| Formula | Method | Remark | Thermochemical reaction threshold ΔE(0 K) [eV] |
|---|---|---|---|
| the gas-phase dissociative ionization e⁻ + Ti(CF3)Cl3 → TiCl3 + CF3⁺ + 2 e⁻ | PBE0-D3(BJ)//ωB97X-D3(BJ) | not checked against measurements | 10.93 |
| Br⁻ production by DEA to gas-phase TaCl4Br with TaCl4 as the neutral fragment | r2SCAN-D4//ωB97X-D3(BJ) | not checked against measurements | -0.22 |
| O⁻ production by DEA to gas-phase P(O)H2 with PH2 as the neutral fragment | PBE0-D3(BJ)//ωB97X-D3(BJ) | not checked against measurements | 3.22 |
| electron-induced dipolar dissociation (DD) of an isolated Fe(CO) molecule into [CO]⁺ and Fe⁻ | ωB97M-V//ωB97X-D3(BJ) | not checked against measurements; a ground state's spin is unsure; the neutral has a lower form | 14.01 |
| the gas-phase ion-pair formation e⁻ + SbMe2(NHMe) → SbMe2⁻ + NHMe⁺ (rearranged) + e⁻ | PBE0-D3(BJ)//ωB97X-D3(BJ) | not checked against measurements | 7.70 |
| Br⁻ production by DEA to gas-phase SnCl2Br with SnCl2 as the neutral fragment | CCSD(T)//ωB97X-D3(BJ) | not checked against measurements | -2.00 |
| gas-phase ion-pair formation e⁻ + InH3(PMe3) → InH2(PMe3)⁺ + H⁻ + e⁻ | CCSD(T)//ωB97X-D3(BJ) | not checked against measurements | 7.69 |
| gas-phase dissociative electron attachment e⁻ + GeMe2I → GeMeI + CH3⁻ | PBE0-D3(BJ)//ωB97X-D3(BJ) | not checked against measurements | 1.87 |
| the gas-phase dissociative ionization e⁻ + GaMeF → GaMe⁺ + F + 2 e⁻ | CCSD(T)//ωB97X-D3(BJ) | not checked against measurements | 11.89 |
| gas-phase dissociative ionization e⁻ + AsH(vinyl) → AsH⁺ + C2H3 + 2 e⁻ | r2SCAN-D4//ωB97X-D3(BJ) | not checked against measurements | 12.72 |
| gas-phase dissociative electron attachment e⁻ + SiH2(nPr) → SiH(nPr) + H⁻ | CCSD(T)//ωB97X-D3(BJ) | not checked against measurements | 2.13 |
| Br⁺ fragment ion production via e⁻ + TiBr4 → TiBr3 + Br⁺ + 2e⁻ in the gas phase | r2SCAN-D4//ωB97X-D3(BJ) | not checked against measurements | 15.33 |